We ran hybrid DFT (HSE06) on Ba2AsTe4 (P21/m) and found that its bandgap calculated with spin–orbit coupling (SOC) is 0.00 eV.

We ran DFT (r2SCAN) on Ca4AuIn (C2/c) and found that its bandgap calculated with spin–orbit coupling (SOC) is 0.00 eV.

We ran hybrid DFT (HSE06) on Ba3Ca2Bi4 (C2/m) and found that its bandgap calculated with spin–orbit coupling (SOC) is 0.00 eV.

When Ta2NiGe (P-1) is calculated with DFT (r2SCAN), the bandgap calculated with spin–orbit coupling (SOC) is 0.00 eV.

When SrSnSi (C2/m) is calculated with DFT (r2SCAN), the bandgap calculated with spin–orbit coupling (SOC) is 0.00 eV.

When ScPtGaAl (Amm2) is calculated with DFT (r2SCAN), the bandgap calculated with spin–orbit coupling (SOC) is 0.00 eV.

When Sc4ZrNi2Bi (I4/mcm) is calculated with DFT (r2SCAN), the bandgap calculated with spin–orbit coupling (SOC) is 0.00 eV.

When V4W5Cr (P4/mmm) is calculated with DFT (r2SCAN), the bandgap calculated with spin–orbit coupling (SOC) is 0.00 eV.

When K2MgUTe4 (P2/m) is calculated with r2SCAN+rVV10, the bandgap calculated with spin–orbit coupling (SOC) is 0.00 eV.

When Ca3Au2Al3 (Pnma) is calculated with DFT (r2SCAN), the bandgap calculated with spin–orbit coupling (SOC) is 0.00 eV.

When TbSb2 (Cmce) is calculated with r2SCAN+rVV10 (remark: 4f levels left out), the bandgap calculated with spin–orbit coupling (SOC) is 0.00 eV.

We ran DFT (r2SCAN) on La2Pt3Ge (Fmmm) and found that its bandgap calculated with spin–orbit coupling (SOC) is 0.00 eV.